Calculated properties

PBEsol0 gives LiFeS2O8 in C2/m a computed electronic band gap of 3.83 eV.

r²SCAN+rVV10 gives HfWO$_5$ in I4mm (P = 4 GPa) a computed electronic band gap of 1.95 eV.

LDA predicts that PtPdNi2Si4 in Pm (-1.6% biaxial strain in the (001) plane) has a computed electronic band gap of 0.00 eV.

HSE06 gives Sc$_3$Ga$_2$N$_5$ in Immm a computed electronic band gap of 2.13 eV.